Computed values

[r2SCAN] monoclinic HfO2 in P21/c, S on O's site next to interstitial O (remark: S_O–O_i(+4) has rearranged away from the named sites): binding energy Eb ((S(O)–Oᵢ)[4+] formed from S(O)[4+] + Oᵢ[0], isolated defects minus complex) = 3.60 eV